Compound & Symmetry & System & Method & Remark & Result \\
\hline
zinc-blende AlP & F-43m & In on Al's site, neutral, 1e20 defects/cm³ & HSE06 (partly with r²SCAN force constants) + T-matrix and Boltzmann transport & the same calculation in r2SCAN missed its lab check & average phonon-defect scattering rate at 1 THz due to force-constant changes only 0.0054 ns⁻¹; average phonon-defect scattering rate at 1.5 THz due to force-constant changes only 0.035 ns⁻¹; average phonon-defect scattering rate at 2 THz due to force-constant changes only 0.18 ns⁻¹; average phonon-defect scattering rate at 3 THz due to force-constant changes only 4.0 ns⁻¹; average phonon-defect scattering rate at 4 THz due to force-constant changes only 29 ns⁻¹; average phonon-defect scattering rate at 6 THz due to force-constant changes only 14 ns⁻¹ \\
β-Ga2O3 & C2/m & Y on Ga's site, octahedral Ga site, neutral, 1e20 defects/cm³ & PBEsol (partly with r²SCAN force constants) + T-matrix and Boltzmann transport & the same calculation in r2SCAN missed its lab check; the longest shear waves are probably too slow & average phonon-defect scattering rate at 1 THz due to force-constant changes only 0.40 ns⁻¹ \\
indium gallium zinc oxide & R3m & B_Ga, 1×10²⁰ cm⁻³ of off-center boron in the +2 charge state, ordered host model, no scattering by free electrons or holes & HSE06 (partly with r²SCAN force constants) + T-matrix and Boltzmann transport & the same calculation in r2SCAN missed its lab check on dopants that give free carriers; the defect's scattering is probably a little low; the real, disordered material conducts heat much less well & average phonon-defect scattering rate at 0.5 THz due to force-constant changes only 0.11 ns⁻¹; average phonon-defect scattering rate at 1 THz due to force-constant changes only 1.9 ns⁻¹; average phonon-defect scattering rate at 1.5 THz due to force-constant changes only 12 ns⁻¹; average phonon-defect scattering rate at 2 THz due to force-constant changes only 56 ns⁻¹; average phonon-defect scattering rate at 3 THz due to force-constant changes only 95 ns⁻¹; average phonon-defect scattering rate at 4 THz due to force-constant changes only 110 ns⁻¹ \\
rutile SnO2 & P42/mnm & V on Sn's site, charge +1, no free-carrier scattering, 1e20 defects/cm³ & PBEsol (partly with r²SCAN force constants) + T-matrix and Boltzmann transport & the same calculation in r2SCAN missed its lab check on dopants that give free carriers; the defect's scattering is probably a little low; the change in the bonds probably reaches beyond the atoms calculated & average phonon-defect scattering rate at 1.5 THz due to force-constant changes only 36 ns⁻¹; average phonon-defect scattering rate at 2 THz due to force-constant changes only 12 ns⁻¹; average phonon-defect scattering rate at 3 THz due to force-constant changes only 65 ns⁻¹; average phonon-defect scattering rate at 4 THz due to force-constant changes only 61 ns⁻¹; average phonon-defect scattering rate at 6 THz due to force-constant changes only 54 ns⁻¹; average phonon-defect scattering rate at 8 THz due to force-constant changes only 130 ns⁻¹ \\
B3 aluminum antimonide & - & Si_Sb, N_defect = 1e20 cm^-3, charge state -1, free-carrier scattering omitted & HSE06 (partly with r²SCAN force constants) + T-matrix and Boltzmann transport & the same calculation in r2SCAN missed its lab check on dopants that give free carriers; the defect's scattering is probably a little low & average phonon-defect scattering rate at 0.5 THz due to force-constant changes only 0.00087 ns⁻¹; average phonon-defect scattering rate at 1 THz due to force-constant changes only 0.026 ns⁻¹; average phonon-defect scattering rate at 1.5 THz due to force-constant changes only 0.43 ns⁻¹; average phonon-defect scattering rate at 2 THz due to force-constant changes only 2.3 ns⁻¹; average phonon-defect scattering rate at 3 THz due to force-constant changes only 2.6 ns⁻¹ \\
3C-silicon carbide & - & Mg_i, N_defect = 1e20 cm^-3, charge state +2, free-carrier scattering omitted & HSE06 (partly with r²SCAN force constants) + T-matrix and Boltzmann transport & the same calculation in r2SCAN missed its lab check on dopants that give free carriers; the defect's scattering is probably a little low & average phonon-defect scattering rate at 2 THz due to force-constant changes only 0.089 ns⁻¹; average phonon-defect scattering rate at 3 THz due to force-constant changes only 0.52 ns⁻¹; average phonon-defect scattering rate at 4 THz due to force-constant changes only 1.9 ns⁻¹; average phonon-defect scattering rate at 6 THz due to force-constant changes only 12 ns⁻¹; average phonon-defect scattering rate at 8 THz due to force-constant changes only 67 ns⁻¹; average phonon-defect scattering rate at 12 THz due to force-constant changes only 190 ns⁻¹ \\
diamond cubic Si & Fd-3m & Ta on Si's site, neutral, 1 unpaired electron, 1e20 defects/cm³ & HSE06 (partly with r²SCAN force constants) + T-matrix and Boltzmann transport & the same calculation in r2SCAN missed its lab check; leaves out scattering by the defect's spin or reorientation; rough, as its electronic state depends on the k-points & average phonon-defect scattering rate at 1 THz due to force-constant changes only 0.49 ns⁻¹; average phonon-defect scattering rate at 1.5 THz due to force-constant changes only 2.8 ns⁻¹; average phonon-defect scattering rate at 2 THz due to force-constant changes only 10 ns⁻¹; average phonon-defect scattering rate at 3 THz due to force-constant changes only 120 ns⁻¹; average phonon-defect scattering rate at 4 THz due to force-constant changes only 200 ns⁻¹; average phonon-defect scattering rate at 6 THz due to force-constant changes only 94 ns⁻¹ \\
zinc-blende indium phosphide & F-43m & Au_In, charge state 0, 2 unpaired spins, defect concentration 1e20 cm⁻³ & HSE06 (partly with r²SCAN force constants) + T-matrix and Boltzmann transport & the same calculation in r2SCAN missed its lab check; leaves out scattering by the defect's spin or reorientation; from a small supercell, whose images affect the defect strongly & average phonon-defect scattering rate at 0.5 THz due to force-constant changes only 12 ns⁻¹; average phonon-defect scattering rate at 1 THz due to force-constant changes only 210 ns⁻¹; average phonon-defect scattering rate at 1.5 THz due to force-constant changes only 57 ns⁻¹; average phonon-defect scattering rate at 2 THz due to force-constant changes only 53 ns⁻¹; average phonon-defect scattering rate at 3 THz due to force-constant changes only 37 ns⁻¹ \\
bixbyite indium(III) oxide & Ia-3 & K_In, In(S6) site, q = -2, without phonon-carrier scattering, n_def = 1e20 cm⁻³ & HSE06 (partly with r²SCAN force constants) + T-matrix and Boltzmann transport & the same calculation in r2SCAN missed its lab check on dopants that give free carriers; the defect's scattering is probably a little low & average phonon-defect scattering rate at 0.5 THz due to force-constant changes only 0.033 ns⁻¹; average phonon-defect scattering rate at 1 THz due to force-constant changes only 0.55 ns⁻¹; average phonon-defect scattering rate at 1.5 THz due to force-constant changes only 75 ns⁻¹; average phonon-defect scattering rate at 2 THz due to force-constant changes only 18 ns⁻¹; average phonon-defect scattering rate at 3 THz due to force-constant changes only 58 ns⁻¹; average phonon-defect scattering rate at 4 THz due to force-constant changes only 70 ns⁻¹ \\
bromellite (beryllium oxide) & - & H_i, N_defect = 1e20 cm^-3, charge state -1, free-carrier scattering omitted & r²SCAN + T-matrix and Boltzmann transport & this method missed its lab check on dopants that give free carriers; the defect's scattering is probably a little low & average phonon-defect scattering rate at 3 THz due to force-constant changes only 0.67 ns⁻¹; average phonon-defect scattering rate at 4 THz due to force-constant changes only 2.1 ns⁻¹; average phonon-defect scattering rate at 6 THz due to force-constant changes only 11 ns⁻¹; average phonon-defect scattering rate at 8 THz due to force-constant changes only 51 ns⁻¹; average phonon-defect scattering rate at 12 THz due to force-constant changes only 110 ns⁻¹; average phonon-defect scattering rate at 16 THz due to force-constant changes only 120 ns⁻¹ \\
diamond-cubic germanium & - & As_Ge, N_defect = 1e20 cm^-3, charge state +1, free-carrier scattering omitted & HSE06 (partly with r²SCAN force constants) + T-matrix and Boltzmann transport & the same calculation in r2SCAN missed its lab check on dopants that give free carriers & average phonon-defect scattering rate at 0.5 THz due to force-constant changes only 0.00054 ns⁻¹; average phonon-defect scattering rate at 1 THz due to force-constant changes only 0.012 ns⁻¹; average phonon-defect scattering rate at 1.5 THz due to force-constant changes only 0.098 ns⁻¹; average phonon-defect scattering rate at 2 THz due to force-constant changes only 1.6 ns⁻¹; average phonon-defect scattering rate at 3 THz due to force-constant changes only 3.5 ns⁻¹; average phonon-defect scattering rate at 4 THz due to force-constant changes only 0.98 ns⁻¹ \\
cubic boron arsenide & - & W_B, 1E20 defects/cm3 of charge -1, W shifted off its lattice site (interstitial-like, adjacent vacancy), phonon scattering by carriers not included & PBEsol (partly with r²SCAN force constants) + T-matrix and Boltzmann transport & the same calculation in r2SCAN missed its lab check on dopants that give free carriers; rough, as its electronic state depends on the k-points; sensitive to a small gap between the defect's levels & average phonon-defect scattering rate at 1.5 THz due to force-constant changes only 7.5 ns⁻¹; average phonon-defect scattering rate at 2 THz due to force-constant changes only 270 ns⁻¹; average phonon-defect scattering rate at 3 THz due to force-constant changes only 160 ns⁻¹; average phonon-defect scattering rate at 4 THz due to force-constant changes only 140 ns⁻¹; average phonon-defect scattering rate at 6 THz due to force-constant changes only 160 ns⁻¹; average phonon-defect scattering rate at 8 THz due to force-constant changes only 120 ns⁻¹ \\
zinc-blende Ge0.5Si0.5 & - & Y_Si, 1×10²⁰ cm⁻³ of off-center yttrium in the +1 charge state, ordered host model, no scattering by free electrons or holes & r²SCAN + T-matrix and Boltzmann transport & this method missed its lab check on dopants that give free carriers; rough, as its electronic state depends on the k-points; the real, disordered material conducts heat much less well; sensitive to a small gap between the defect's levels & average phonon-defect scattering rate at 0.5 THz due to force-constant changes only 0.071 ns⁻¹; average phonon-defect scattering rate at 1 THz due to force-constant changes only 1.3 ns⁻¹; average phonon-defect scattering rate at 1.5 THz due to force-constant changes only 36 ns⁻¹; average phonon-defect scattering rate at 2 THz due to force-constant changes only 94 ns⁻¹; average phonon-defect scattering rate at 3 THz due to force-constant changes only 130 ns⁻¹; average phonon-defect scattering rate at 4 THz due to force-constant changes only 100 ns⁻¹ \\
α-aluminum oxide & R-3c & Sb_Al, N_defect = 1E+20 cm-3, zero defect charge & PBEsol (partly with r²SCAN force constants) + T-matrix and Boltzmann transport & the same calculation in r2SCAN missed its lab check & average phonon-defect scattering rate at 2 THz due to force-constant changes only 0.66 ns⁻¹; average phonon-defect scattering rate at 3 THz due to force-constant changes only 3.6 ns⁻¹; average phonon-defect scattering rate at 4 THz due to force-constant changes only 13 ns⁻¹; average phonon-defect scattering rate at 6 THz due to force-constant changes only 140 ns⁻¹; average phonon-defect scattering rate at 8 THz due to force-constant changes only 140 ns⁻¹; average phonon-defect scattering rate at 12 THz due to force-constant changes only 170 ns⁻¹ \\
zinc-blende gallium phosphide & - & Y_Ga, N_defect = 1E+20 cm-3, zero defect charge & PBEsol (partly with r²SCAN force constants) + T-matrix and Boltzmann transport & the same calculation in r2SCAN missed its lab check; from a small supercell, whose images affect the defect strongly & average phonon-defect scattering rate at 0.5 THz due to force-constant changes only 0.083 ns⁻¹; average phonon-defect scattering rate at 1 THz due to force-constant changes only 1.9 ns⁻¹; average phonon-defect scattering rate at 1.5 THz due to force-constant changes only 36 ns⁻¹; average phonon-defect scattering rate at 2 THz due to force-constant changes only 140 ns⁻¹; average phonon-defect scattering rate at 3 THz due to force-constant changes only 62 ns⁻¹ \\
β-Si3N4 & P63/m & Ti on Si's site, neutral, 1e20 defects/cm³ & r²SCAN + T-matrix and Boltzmann transport & this method missed its lab check; this method makes the pure crystal's conductivity far too high & average phonon-defect scattering rate at 2 THz due to force-constant changes only 0.49 ns⁻¹; average phonon-defect scattering rate at 3 THz due to force-constant changes only 5.8 ns⁻¹; average phonon-defect scattering rate at 4 THz due to force-constant changes only 9.3 ns⁻¹; average phonon-defect scattering rate at 6 THz due to force-constant changes only 67 ns⁻¹; average phonon-defect scattering rate at 8 THz due to force-constant changes only 97 ns⁻¹; average phonon-defect scattering rate at 12 THz due to force-constant changes only 76 ns⁻¹ \\
C & Fd-3m & Mn on C's site, charge +1, 2 unpaired electrons, no free-carrier scattering, 1e20 defects/cm³ & PBEsol (partly with r²SCAN force constants) + T-matrix and Boltzmann transport & the same calculation in r2SCAN missed its lab check on dopants that give free carriers; leaves out scattering by the defect's spin or reorientation; from a small supercell, whose images affect the defect strongly & average phonon-defect scattering rate at 4 THz due to force-constant changes only 0.54 ns⁻¹; average phonon-defect scattering rate at 6 THz due to force-constant changes only 3.3 ns⁻¹; average phonon-defect scattering rate at 8 THz due to force-constant changes only 15 ns⁻¹; average phonon-defect scattering rate at 12 THz due to force-constant changes only 310 ns⁻¹; average phonon-defect scattering rate at 16 THz due to force-constant changes only 160 ns⁻¹; average phonon-defect scattering rate at 24 THz due to force-constant changes only 100 ns⁻¹ \\
w-aluminum nitride & - & Sb_Al, N_defect = 1e20 cm^-3, charge state +2, free-carrier scattering omitted & HSE06 (partly with r²SCAN force constants) + T-matrix and Boltzmann transport & the same calculation in r2SCAN missed its lab check on dopants that give free carriers; the defect's scattering is probably a little low & average phonon-defect scattering rate at 2 THz due to force-constant changes only 0.094 ns⁻¹; average phonon-defect scattering rate at 3 THz due to force-constant changes only 0.60 ns⁻¹; average phonon-defect scattering rate at 4 THz due to force-constant changes only 2.0 ns⁻¹; average phonon-defect scattering rate at 6 THz due to force-constant changes only 12 ns⁻¹; average phonon-defect scattering rate at 8 THz due to force-constant changes only 61 ns⁻¹; average phonon-defect scattering rate at 12 THz due to force-constant changes only 37 ns⁻¹ \\
zinc-blende gallium arsenide & F-43m & Zr_Ga, N_defect = 1e20 cm^-3, charge state +1, free-carrier scattering omitted & r²SCAN + T-matrix and Boltzmann transport & this method missed its lab check on dopants that give free carriers; the defect's scattering is probably a little low & average phonon-defect scattering rate at 0.5 THz due to force-constant changes only 0.087 ns⁻¹; average phonon-defect scattering rate at 1 THz due to force-constant changes only 1.9 ns⁻¹; average phonon-defect scattering rate at 1.5 THz due to force-constant changes only 17 ns⁻¹; average phonon-defect scattering rate at 2 THz due to force-constant changes only 90 ns⁻¹; average phonon-defect scattering rate at 3 THz due to force-constant changes only 40 ns⁻¹; average phonon-defect scattering rate at 4 THz due to force-constant changes only 5.2 ns⁻¹ \\
rock-salt magnesium oxide & - & Ga_Mg, N_defect = 1e20 cm^-3, charge state +1, free-carrier scattering omitted & PBEsol (partly with r²SCAN force constants) + T-matrix and Boltzmann transport & the same calculation in r2SCAN missed its lab check on dopants that give free carriers; the defect's scattering is probably a little low & average phonon-defect scattering rate at 2 THz due to force-constant changes only 0.025 ns⁻¹; average phonon-defect scattering rate at 3 THz due to force-constant changes only 0.12 ns⁻¹; average phonon-defect scattering rate at 4 THz due to force-constant changes only 0.29 ns⁻¹; average phonon-defect scattering rate at 6 THz due to force-constant changes only 3.5 ns⁻¹; average phonon-defect scattering rate at 8 THz due to force-constant changes only 32 ns⁻¹; average phonon-defect scattering rate at 12 THz due to force-constant changes only 74 ns⁻¹ \\
wurtzite zinc oxide & P6_3mc & C_Zn, q = +2, C relaxed off-site, no electron–phonon scattering, defect density 1e20 cm⁻³ & HSE06 (partly with r²SCAN force constants) + T-matrix and Boltzmann transport & the same calculation in r2SCAN missed its lab check on dopants that give free carriers; the defect's scattering is probably a little low; the longest shear waves are probably too slow; rough, as an atom is too loosely held to be harmonic & average phonon-defect scattering rate at 0.5 THz due to force-constant changes only 0.48 ns⁻¹; average phonon-defect scattering rate at 1 THz due to force-constant changes only 26 ns⁻¹ \\
zinc-blende boron nitride & - & As_i, N_defect = 1e20 cm^-3, charge state -1, free-carrier scattering omitted & HSE06 (partly with r²SCAN force constants) + T-matrix and Boltzmann transport & the same calculation in r2SCAN missed its lab check on dopants that give free carriers; the defect's scattering is probably a little low; from a small supercell, whose images affect the defect strongly & average phonon-defect scattering rate at 3 THz due to force-constant changes only 0.31 ns⁻¹; average phonon-defect scattering rate at 4 THz due to force-constant changes only 1.1 ns⁻¹; average phonon-defect scattering rate at 6 THz due to force-constant changes only 8.4 ns⁻¹; average phonon-defect scattering rate at 8 THz due to force-constant changes only 97 ns⁻¹; average phonon-defect scattering rate at 12 THz due to force-constant changes only 200 ns⁻¹; average phonon-defect scattering rate at 16 THz due to force-constant changes only 170 ns⁻¹ \\